formula & system & theory & remark & result \\
\hline
a-SiO$_2$ surface, OH coverage 4.1 nm⁻² & reaction O-H* + (O)2AlEt* → (O)3Al* + C2H6 (later ligand exchange; following O-H* + AlEt3 → O-AlEt2* + C2H6 and then O-H* + O-AlEt2* → (O)2AlEt* + C2H6; the grafted Al is bonded to two O of the surface), periodic surface cell, 1.45 nm² & RPBE//r2SCAN+rVV10 & r2SCAN+rVV10 missed its lab check on barriers; may be largely strain; one patch of a glass that a learned potential made & forward activation energy 1.29 eV \\
Si(100)-(2×1), with one Cl on each dimer atom & etch step (*Si)2(*SiCl)SiCl + NH3(g) → (*Si)2(*SiCl)Si(NH2) + HCl(g) (NH3 replacing Cl), 1.18 nm² cell & rev-vdW-DF2//r2SCAN+rVV10 & r2SCAN+rVV10 missed its lab check on barriers; a higher saddle may lie on the way; the saddle covers only a later part of the step & forward barrier from the starting geometry of the path 0.64 eV; ΔE$_{TS}$ vs. isolated reactants 0.39 eV; effective activation energy E$_a$,eff (largest rise from any state to any subsequent state, desorption included) 0.64 eV \\
NH$_2$/OH/NH-terminated amorphous Si$_2$N$_2$O (1.7, 3.4 and 3.4 groups/nm², respectively) & reaction Ru(tmm)(CO)3 → Ru(tmm)(CO)2* + CO (Ru(tmm)(CO)3 = tricarbonyl(trimethylenemethane)ruthenium), simulation cell cross-section 1.18 nm² & optB88-vdW//r2SCAN+rVV10 & r2SCAN+rVV10 missed its lab check on barriers; its edge-sharing tetrahedra may be unusually reactive; one patch of a glass that a learned potential made; the slab has a lower form & activation energy from the adsorbed state 1.60 eV; saddle-point energy relative to the isolated reactants 0.74 eV \\
hydroxylated monoclinic-phase ZrO$_2$ (001), bridging OH site density 7.5 per nm² & reaction O-H* + AlMe2Cl → O-AlMeCl* + CH4 (first ligand exchange), periodic surface cell, 1.07 nm² & HSE06-D3(BJ)//r2SCAN+rVV10 & r2SCAN+rVV10 missed its lab check on barriers & activation barrier relative to the adsorbed state 0.78 eV; energy of the transition state above the separated reactants -1.57 eV; reverse activation barrier measured from the adsorbed final state 1.03 eV \\
clean tetragonal SrTiO$_3$(001) with TiO$_2$ as the outermost layer & etch step HF(g) → F (on 1 Ti) + H (on 1 O) (HF splitting its H-F bond, starting over Ti and O), 1.21 nm^2 surface supercell & r2SCAN+rVV10 & not checked against measurements; no saddle was found & barrier height measured from the initial state of the reaction path 0.00 eV \\
amorphous Si$_3$N$_4$ functionalized with NH$_2$ (4.3/nm²) and NH (4.3/nm²) & etch step (*N)2SiF2 + HF(g) + H2O(g) → (*N)SiF3 + *NH + H2O(g) (HF breaking the Si-N back bond, with H2O as the proton's relay; once the site has reacted with 1 HF), Si center, neighbors before reaction F (1.59 Å), F (1.61 Å), N (1.73 Å) and N (1.75 Å), scission of the 1.73 Å bond, 1.16 nm² cell & HSE06-D3(BJ)//r2SCAN+rVV10 with a CCSD(T) cluster correction & r2SCAN+rVV10 missed its lab check on barriers; its edge-sharing tetrahedra may be unusually reactive; one patch of a glass that a learned potential made; one site of one small amorphous model; the surface is metastable, as it has a lower form & activation barrier relative to the adsorbed reactants 1.48 eV; ΔE$_{TS}$ vs. isolated reactants 0.52 eV; E(TS) − E(adsorbed products) 1.16 eV \\
uncovered amorphous InGaZnO$_4$ surface & etch step *Zn + *OH + HF(g) → *Zn-F + H2O(g) (HF turning OH into H2O, with its F going to Zn; once the site has reacted with 1 HF), 1.16 nm^2 surface supercell & HSE06-D3(BJ)//r2SCAN+rVV10 & not checked against measurements; a barrierless path may exist; one patch of a glass that a learned potential made; the saddle may be that of another motion & activation barrier from an intermediate 0.27 eV; ΔE$_{TS}$ (relative to the separated reactants) 0.04 eV \\
hydroxylated monoclinic-phase HfO$_2$ (001), bridging OH site density 7.6 per nm² & reaction O-Hf(NEtMe)3* + H2O → O-Hf(NEtMe)2(OH)* + HNEtMe (co-reactant's ligand exchange; following O-H* + Hf(NEtMe)4 → O-Hf(NEtMe)3* + HNEtMe; the grafted Hf is bonded to two O and one OH of the surface), periodic surface cell, 1.06 nm² & HSE06-D3(BJ)//r2SCAN+rVV10 & r2SCAN+rVV10 missed its lab check on barriers; a higher saddle may lie on the way; the barrier may be largely the molecule's release from another site & activation barrier relative to the adsorbed state 0.91 eV; energy of the transition state above the separated reactants 0.02 eV; reverse activation barrier measured from the adsorbed final state 1.06 eV \\
otherwise clean (10$\bar{1}$0)-oriented GaN surface & reaction Cl* + H* → HCl(g) (recombinative desorption) at two top atoms that surface each other across a trough (Ga-Cl and N-H), periodic surface cell, 1.32 nm² & rev-vdW-DF2//r2SCAN+rVV10 & r2SCAN+rVV10 missed its lab check on barriers; no saddle was found & forward activation energy 2.62 eV \\
hydrogen-covered germanium (111) surface & reaction Si3H8(g) + H* → Si2H5* + SiH4(g) (exchange with a surface group; the molecule's Si atom gives one of its own H atoms to the leaving group, and takes the surface's) at a surface Ge atom, periodic surface cell, 1.25 nm² & r2SCAN+rVV10 & not checked against measurements & activation barrier relative to the adsorbed state 1.68 eV; energy of the transition state above the separated reactants 1.40 eV; reverse activation barrier measured from the adsorbed final state 2.05 eV; E$_a$,overall incl. desorption (largest energy increase from any state to a later one) 1.68 eV \\
bare Co(0001) & reaction HfCp(OMe)3 → Hf(OMe)3* + C5H5* (HfCp(OMe)3 = (cyclopentadienyl)trimethoxohafnium), 0.84 nm² cell & rev-vdW-DF2//r2SCAN+rVV10 & r2SCAN+rVV10 missed its lab check on barriers; crowded by its periodic images; the saddle covers only part of the step; the saddle may be that of another motion & activation energy from the adsorbed state 0.52 eV; saddle-point energy relative to the isolated reactants -1.01 eV \\
amorphous TiO2 with 4.1 OH per nm² & reaction C3H9OSi* + H2O → C3H10OSi + OH* at a full inhibitor layer of (dimethylamino)trimethylsilane (bound by SiMe3(NMe2) + H* → SiC3H9* + C2H7N; 3.4 per nm²), 1.46 nm² cell & r2SCAN+rVV10 & this method missed its lab check on layers' densities and losses; one patch of a glass that a learned potential made & activation energy from the adsorbed state 0.72 eV; saddle-point energy relative to the isolated reactants 0.25 eV; final-state energy with products adsorbed, relative to reactants at infinite separation 0.15 eV; reaction energy between isolated reactants and isolated products 0.64 eV; desorption energy E$_{des}$ of the gas-phase product 0.48 eV \\
fluorinated α-Al2O3(0001), with 15.3 F per nm² & ligand transfer F* + SiCl4 → Cl* + SiFCl3, which hands Cl to a top Al atom (originally bonded to 3 O and 3 F), 1.37 nm² cell & r2SCAN+rVV10 & this method missed its lab check on barriers; a higher saddle may lie on the way; a surface atom is also pulled from its site & activation barrier relative to the adsorbed state 3.19 eV; ΔE$_{TS}$ (relative to the separated reactants) 2.87 eV; reverse reaction barrier with the products still adsorbed 1.01 eV; E$_a$,overall (largest rise from any state to a later one, incl. desorption) 3.19 eV \\
clean InP(001)-(2×4) with surface heterodimers & reaction Si2H6(g) → SiH3* + SiH3* (dissociative adsorption; SiH3 goes to the P atom and SiH3 to the In atom) at the two atoms of one dimer (bare In and bare P), periodic surface cell, 2.77 nm² & HSE06-D3(BJ)//r2SCAN+rVV10 & r2SCAN+rVV10 missed its lab check on barriers & activation barrier relative to the adsorbed state 0.87 eV; energy of the transition state above the separated reactants 0.41 eV; energy barrier of the reverse step 0.61 eV; overall kinetic barrier (largest cumulative energy climb between any state and a later one) 0.87 eV \\
Zn$_2$SiO$_4$ in non-crystalline form & reaction Si-O + H2O → Si-OH + H-O of one molecule with one Si-O bond, attack at Si with 4 O nearest neighbors, breaking a typical 1.66 Å bond to O, which has 2 Si and 1 Zn neighbors and bond angles of 120° and 121° with that bond & rev-vdW-DF2 on r2SCAN+rVV10 geometries & barely checked against measurements; a learned potential made the glass; other bonds change too; probably about 0.2 eV too low, to judge by coupled cluster on molecules; the search is unsure in glasses with a metal; the highest of 2 saddles; includes the molecule's move from another atom, where it may react more easily & energy barrier relative to the most stable pre-reaction complex at the bond 1.52 eV \\
otherwise hydrogen-covered (000$\bar{1}$) face of 4H-SiC with bilayer steps & reaction B(CH3)3(g) → B(CH3)2* + CH3* (dissociative adsorption) at two neighbouring atoms of a step's edge (bare Si and bare Si), periodic surface cell, 2.62 nm² & ωB97M-V//r2SCAN+rVV10 & r2SCAN+rVV10 missed its lab check on barriers; a spin crossing wasn't calculated & activation barrier relative to the adsorbed state 0.20 eV; energy barrier of the reverse step 1.71 eV \\
otherwise clean Si(001)-2×1, with one Ge atom just under the site & reaction BH2* → BH* + H* (decomposition of an adsorbed fragment; the group's H moves to a surface Si atom that is three or more bonds from its site, and its B atom bonds to a surface Si atom that is two bonds from its site) at the two atoms of one dimer (Si-BH2 and Si-H), 2.36 nm² cell & HSE06-D3(BJ)//r2SCAN+rVV10 & r2SCAN+rVV10 missed its lab check on barriers; a spin crossing wasn't calculated; a structure isn't fully relaxed; the path was followed in a higher electronic state; the surface rearranged as it relaxed & forward activation energy 2.13 eV; energy barrier of the reverse step 2.58 eV \\
clean GaAs(001)-β2(2×4) & reaction HCl(g) → Cl* + H* (dissociative adsorption) at the two atoms of one dimer (bare As and bare As), the dimer is a top one, 2.55 nm² cell & RPBE//r2SCAN+rVV10 & r2SCAN+rVV10 missed its lab check on barriers; the saddle may be that of another motion & activation energy from an intermediate 1.77 eV; energy of the transition state above the separated reactants 0.94 eV; reverse activation barrier with an intermediate as starting state 1.12 eV \\
Al$_3$O$_3$N in non-crystalline form & reaction Al-N + H2O → Al-OH + H-N of one molecule with one Al-N bond, reaction at the bond whose TS lies lowest of those examined & r2SCAN+rVV10 & barely checked against measurements; a learned potential made the glass; probably about 0.2 eV too low, to judge by coupled cluster on molecules; the search is unsure in glasses with a metal; the molecule may have easier ways to react & energy barrier relative to the most stable pre-reaction complex at the bond 0.47 eV \\
unpassivated, adsorbate-free Si(001) surface, 2×1 & reaction PH3(g) → PH2* + H* (dissociative adsorption; PH2 goes to the Si atom and H to the P atom) at the two atoms of one dimer (bare Si and bare P), periodic surface cell, 2.36 nm² & r2SCAN+rVV10 & this method missed its lab check on barriers; a lower path may exist; the adsorbed state is at another site & activation barrier relative to the adsorbed state 1.09 eV \\
unpassivated, adsorbate-free Si(001) surface, 2×1 & reaction AsH3(g) → AsH2* + H* (dissociative adsorption; AsH2 goes to the Si atom and H to the Sb atom) at the two atoms of one dimer (bare Si and bare Sb), periodic surface cell, 2.36 nm² & HSE06-D3(BJ)//r2SCAN+rVV10 & r2SCAN+rVV10 missed its lab check on barriers; a barrierless path may exist; a lower path may exist; its electronic state is in doubt; the adsorbed state is at another site & activation barrier relative to the adsorbed state 1.36 eV \\
clean (0001) facet of Ru & reaction TiCl4 → TiCl3* + Cl*, simulation cell cross-section 1.01 nm² & r2SCAN+rVV10 & this method missed its lab check on barriers; a higher saddle may lie on the way; other bonds change too & activation energy from the adsorbed state 0.20 eV; saddle-point energy relative to the isolated reactants -3.33 eV \\
Ir(111), with a quarter layer of O in fcc hollows (2×2) & etch step *Ir + *OH + HBr(g) → *Ir-Br + H2O(g) (HBr turning OH into H2O; once the site has reacted with 1 HBr), 1.02 nm² cell & r2SCAN+rVV10 & not checked against measurements; no saddle was found; the barrier from the intact adsorbed state is unknown; the reference surface relaxed to a lower form & barrier height measured from the initial state of the reaction path 0.00 eV; E$_a$,overall (largest rise from any state to a later one, incl. desorption) 0.68 eV \\